- TaAg4 [I4/m]: r²SCAN+SOC volume 17 A^3/atom
- tetragonal HfMn2P2 [I4/mmm]: PBEsol volume 13 A^3/atom